Computed values

We ran r2SCAN+D3(BJ) on a 2D sheet of UO2F2 (R-3m) (3L) and found that its conduction band minimum below the vacuum level is 6.40 eV.
When a 2D sheet of HfVSnS6 (Cm) (2L) is calculated with HSEsol (remark: doubtful), the conduction band minimum below the vacuum level is 5.99 eV.
We ran PBEsol on a (100) slab of ordered Mg0.2Hg0.8Se (I-4m2) (thickness t = 6.5 Å) and found that its conduction band minimum below the vacuum level is 4.57 eV.
We ran r2SCAN on the (11-20) surface of NaIBr2 (P63/mmc) (11.5 Å film) and found that its conduction band minimum below the vacuum level is 4.50 eV.
We ran PBEsol on a (010) slab of ordered AlP0.4As0.4Sb0.2 (Cm) (thickness t = 4.0 Å) and found that its conduction band minimum below the vacuum level is 3.80 eV.
When a (100) slab of CsRbTlSb (Imm2) (thickness t = 4.6 Å) is calculated with HSE06, the conduction band minimum below the vacuum level is 1.11 eV.
We ran HSE06 on a (110) slab of CdSn4Se5 (I4/mmm) (thickness t = 11.8 Å) (remark: doubtful: this k-mesh is coarse for a metal) and found that its conduction band minimum below the vacuum level is 3.45 eV.
We ran PBEsol on a (110) slab of fergusonite LuNbO4 (C2/c) (thickness t = 14.0 Å) and found that its conduction band minimum below the vacuum level is 2.21 eV.
We ran vdW-DF2 on the (100) surface of Sr2ScO3Cl (P4/nmm) (6.1 Å film) and found that its conduction band minimum below the vacuum level is 1.72 eV.
When a 2D sheet of VPt2S3Se3 (Cm) (1 monolayer) is calculated with HSE06+D3(BJ) (remark: doubtful: this k-mesh is coarse for a metal), the conduction band minimum below the vacuum level is 4.67 eV.
When a (001) slab of pyrite-type GeN2 (thickness t = 4.7 Å) is calculated with N12, the conduction band minimum below the vacuum level is 3.65 eV.
When a (010) slab of CuCdGaS3 (Cm) (thickness t = 7.7 Å) is calculated with HSE12s, the conduction band minimum below the vacuum level is 3.61 eV.
When a (010) slab of ordered PbSnSe0.5Te1.5 (C2/m) (thickness t = 4.4 Å) is calculated with r2SCAN+rVV10, the conduction band minimum below the vacuum level is 3.57 eV.
We ran r2SCAN on a 2D sheet of ordered GeSe0.375S0.125Te0.5 (remark: doubtful) and found that its conduction band minimum below the vacuum level is 3.53 eV.
We ran rVV10 on a 2D sheet of HRhS2 (Pmn2_1) (1 monolayer) and found that its conduction band minimum below the vacuum level is 5.01 eV.
We ran PBEsol on a 2D sheet of HfSeH2 (R-3m) (1 monolayer) and found that its conduction band minimum below the vacuum level is 4.66 eV.
When a (100) slab of Cs3Ag2Cl3Br2 (I4/mmm) (thickness t = 7.7 Å) is calculated with PBEsol, the conduction band minimum below the vacuum level is 2.78 eV.
When a neutral F vacancy (VF) in a sheet of CuF3 (32-atom host supercell) is calculated with rMS-RPBEl (remark: doubtful), the conduction band minimum below the vacuum level is 8.28 eV.
When a (10-10) slab of Rb2CdSnCl6 (R-3) (thickness t = 4.4 Å) is calculated with TASK, the conduction band minimum below the vacuum level is 1.21 eV.
We ran HISS on a (110) slab of Rb2Cd2SSe2 (C2/m) (thickness t = 12.2 Å) and found that its conduction band minimum below the vacuum level is 1.91 eV.
We ran HSE03 on a (001) slab of FrCdI3 (C2/m) (thickness t = 18.2 Å) and found that its conduction band minimum below the vacuum level is 2.68 eV.
When the (110) surface of Cs2KNiF6 (Fm-3m) (6.3 Å film) is calculated with r2SCAN, the conduction band minimum below the vacuum level is 4.42 eV.
We ran HSE06 on a (100) slab of MgAg2SiS4 (I-42m) (thickness t = 5.5 Å) and found that its conduction band minimum below the vacuum level is 3.04 eV.
We ran PBEsol on the (111) surface of Rb2PdF6 (Fm-3m) (4.9 Å film) and found that its conduction band minimum below the vacuum level is 4.40 eV.
Experiment gives CuInS2 (chalcopyrite, I-42d) an electron affinity of 4.04 eV. We ran N12 on a (100) slab of CuInS2 (Pnma) (thickness t = 12.8 Å) and found that its conduction band minimum below the vacuum level is 4.70 eV.
We ran PBEsol on a (110) slab of YLuS3 (Cmcm) (thickness t = 7.1 Å) and found that its conduction band minimum below the vacuum level is 4.26 eV.
We ran HSE06 on a (010) slab of InGa2P2Sb (Cm) (thickness t = 6.2 Å) and found that its conduction band minimum below the vacuum level is 4.54 eV.
We ran SOGGA on a (10-10) slab of SrThCl6 (R-3) (thickness t = 7.8 Å) and found that its conduction band minimum below the vacuum level is 3.61 eV.
When the (100) surface of MgB2S4 (I4/m) (13.5 Å film) is calculated with HSE06, the conduction band minimum below the vacuum level is 3.50 eV.
We ran r2SCAN on a (110) slab of NiBiO4 (I4_1md) (thickness t = 4.7 Å) and found that its conduction band minimum below the vacuum level is 6.39 eV.
We ran LDA on a sheet of LiCdI3 (C2/m) (2 layers) and found that its conduction band minimum below the vacuum level is 3.88 eV.
When a 2D sheet of SnB2O3F2 (P31m) (1 monolayer) is calculated with rVV10 (remark: doubtful), the conduction band minimum below the vacuum level is 6.46 eV.